[r2SCAN+rVV10] GaN (0001) growth surface, 2×2, with N adatoms and H surface coverage, neutral Be atom on Ga's site, lateral cell area of 1.05 nm² (remark: this method missed its lab check; includes a rearrangement of the surface; may include the trapping of the dopant's carrier; the polar slab has an unscreened field): segregation energy from the fifth atomic layer to the top atomic layer (a site that bears an adatom) (negative if favourable) = -0.79 eV, energy of segregation to atomic layer 3 from atomic layer 5 (negative values favor segregation) = -0.63 eV